Computed values

formula & space group & system & method & remark & result \\
\hline
ErCo2Si2 & I4/mmm & Al_Si center, 25% Al doping & PBEsol & - & density of states within about 0.4 eV of the Fermi level 1.398 states/eV per atom; spin polarisation near the Fermi level -61.89 %; net spin moment of the cell 5.314 μB; largest spin moment on one atom 2.627 μB \\
(110)-oriented CsCl-type VRu surface & - & d_slab = 6.3 Å & r²SCAN+SOC & - & work function 4.72 eV \\
Zr6Bi2SbO6 & Fmmm & - & MACE-MPA-0 (machine-learned potential) & - & formation energy -2.21 eV per atom \\
Mg2PbF6 & P-31m & neutral F vacancy, 27-atom cell & r²SCAN & - & calculated widest gap near the Fermi level 3.870 eV; calculated gap between filled and empty levels 1.119 eV \\
CuCrSnSe4 & Imma & - & r²SCAN & - & net magnetic moment 0.43 μB per atom \\
Zr5BSn3 & P6_3/mcm & Bi_Sn center, 1 out of 12 & OFR2 & doubtful: it includes the strain energy of another functional's geometry & substitution energy 0.30 eV \\
InGa3PAs3 & R3m & Cd_In center, 1 out of 4 & PBEsol & doubtful: the moment doesn't fit the electron count, so bands are partly filled on this k-mesh & net spin moment of the cell 0.554 μB; largest spin moment on one atom 0.076 μB \\
(010)-oriented BaAu2GeTe4 surface & I222 & d_slab = 7.9 Å & PBEsol+D3(BJ) & - & ionization potential 5.52 eV \\